Simulation summary

anti-ThCr2Si2-type BiLa2O2 | LDA | electronic density of states near the Fermi level (within about 0.4 eV): 0.167 states/eV per atom
GaMo2C MAX phase | optB88-vdW | electronic density of states near the Fermi level (within about 0.4 eV): 0.603 states/eV per atom
BiPd3 in Pmma, neutral Bi vacancy (V(Bi)) (site 1 of 2), 32-site supercell | HISS | electronic density of states near the Fermi level (within about 0.4 eV): 0.341 states/eV per atom
Co2NiGa in P4/mmm | rVV10+SOC | electronic density of states near the Fermi level (within about 0.4 eV): 1.229 states/eV per atom | highest spin moment of any atom: 1.342 Bohr magnetons | magnitude of the largest atomic orbital magnetic moment: 0.077 Bohr magnetons
Mo6WNb in P4/mmm, neutral antisite Nb on the W sublattice (Nb(W)), 32-site supercell | LDA | electronic density of states near the Fermi level (within about 0.4 eV): 0.515 states/eV per atom
enargite-type Cu3SbS4, substitutional P on the S site (P(S)) (site 2 of 3), sublattice concentration 1/16 | LDA | electronic density of states near the Fermi level (within about 0.4 eV): 0.316 states/eV per atom
ScNi2Cu4 in I4/mmm, Ta substituting for Sc, 1 in 4 | WC | electronic density of states near the Fermi level (within about 0.4 eV): 0.717 states/eV per atom
Al6Ag5 in C2/m | SG4 | electronic density of states near the Fermi level (within about 0.4 eV): 0.297 states/eV per atom